First-principles data

r²SCAN predicts that Ti4Au4C3 in R-3m, no. 166 has a tensile modulus of 185 GPa.